At the r2SCAN level, the (1 1 0) beta-mercury sulfide surface [F-43m, no. 216] (16.6 Å thick) shows an E_vac − E_CBM of 5.2 eV.